{"compound": "W2SeO9", "space_group": "P4/mmm, no. 123", "method": "DFT-PBE", "volume [Å³ per atom]": 13.7}